Simulation summary

Calculations on an unsupported (100) nanosheet comprising 8 cationic layers of orthorhombic Pca21-HfO₂ (polar axis along c, 2 O per surface replaced by 2 F each, per 25 Å² cell) with HSE06 on r2SCAN+rVV10 geometries (remark: this method missed its lab check; the k-mesh can miss a band edge) yield a depth of the bulk valence band maximum below the average of the two surface vacuum levels of 10.34 eV.
With HSE06 on r2SCAN+rVV10 geometries, we obtain for a free-standing (100) film of 8 cation layers cut from polar orthorhombic (Pca21) ZrO2 (polar axis c, bare) (remark: not checked against measurements; the k-mesh can miss a band edge) an ionization energy averaged over both surfaces of 8.30 eV, a mean electron affinity of the two faces of 3.19 eV and a calculated electronic band gap (counting any surface states) of 5.11 eV.
Calculations on an unsupported (101) nanosheet comprising 8 cationic layers of orthorhombic Pca21-Hf₀.₅Zr₀.₅O₂ (spontaneous polarization along c, Hf/Zr/Hf/Zr plane sequence, 4 H₂O/37 Å² adsorbed on each face, 1 H⁺/37 Å² shifted from the + face to the − face) with one-shot HSE06 on r2SCAN+rVV10 orbitals and geometries (remark: not checked against measurements; some molecules are loosely bound and turn easily; sensitive to the arrangement of H; the k-mesh can miss a band edge) yield an ionisation energy E_I on the P+ side of 6.80 eV and an ionisation energy I of the surface with negative bound charge of 5.46 eV.